Simulation summary

According to PET-OMat-S (machine-learned potential), Pt2NiAgAl6 [P3m1] has a B0 of 127 GPa. According to HSE06, orthorhombic CsHO [Cmc21] has a B0 of 13 GPa. At the MACE-MPA-0 (machine-learned potential) level, cubic Sn6SiO8 [F-43m] shows a B0 of 25 GPa. At the MACE-MPA-0 (machine-learned potential) level, tetragonal AgAl6 [I4/mmm] shows a B0 of 85 GPa. At the HSE06 level, trigonal Hf6CO2 [P-31m] shows a B0 of 179 GPa. According to PET-OMAD-S (machine-learned potential), HfTi7S8 [P-6m2] has a B0 of 142 GPa. According to MACE-MPA-0 (machine-learned potential), PuS [Fm-3m] has a B0 of 80 GPa. In experiments on it, the bulk modulus is 119 GPa. According to MACE-MPA-0 (machine-learned potential), monoclinic In2Ga2BAs5 [Cm] has a B0 of 62 GPa.